First-principles data

monoclinic K3Rh3TeSe5 in No. 8 | rev-vdW-DF2 (remark: doubtful: it includes the strain energy of another functional's geometry) | enthalpy of formation: -0.64 eV/atom
trigonal Hg6SSe5 in No. 156 | PET-OMat-S (machine-learned potential) | enthalpy of formation: -0.18 eV/atom
monoclinic Tl2HfBr6 in No. 12 | LDA | calculated VBM–CBM gap: 2.85 eV
monoclinic SiCO2Cl in No. 12 | r²SCAN+rVV10 | enthalpy of formation: -1.05 eV/atom
orthorhombic NbWV2Si4 in No. 25, in the unit cell of NbWTi2Si4 | r2SCAN | electronic DOS in a window of about ±0.2 eV centered on the Fermi energy: 0.681 states/eV per atom
cubic AlTaO4 in No. 216 | HSE06 | calculated Eg (direct): 6.449 eV
cubic Rb3RhH6 in No. 225, -1.6% strain applied along the [110] axis | PBEsol | lowest ω_opt(Γ) (< 0 if imaginary): 75.76 cm⁻¹ | mean electronic dielectric constant ε∞: 3.569 | isotropically averaged refractive index n(λ → ∞): 1.889
monoclinic Na2Ge2O5 in No. 12 | r²SCAN+D3(BJ)-ATM (remark: doubtful: it includes the strain energy of another functional's geometry) | enthalpy of formation: -1.78 eV/atom
trigonal Mo2C in No. 164 | HSE06 | electronic DOS in a window of about ±0.2 eV centered on the Fermi energy: 0.394 states/eV per atom | average vF: 7.545 10⁵ m/s
MgIn2Se4 in I-42m, +1.6% biaxial strain in the (110) plane | HISS (remark: without LO-TO splitting) | ω_max(Γ): 276 cm⁻¹
SnZnS2 in R-3m | MACE-MPA-0 (machine-learned potential) | K0: 69 GPa
tetragonal WPd2In in No. 123 | PET-MAD-S 1.6 (machine-learned potential) | modulus of rigidity (Hill average): 64.91 GPa | E_Hill: 172.4 GPa | single-crystal elastic constant C11: 256.2 GPa | single-crystal elastic constant C12: 117.4 GPa | single-crystal elastic constant C13: 133.8 GPa | single-crystal elastic constant C33: 221.9 GPa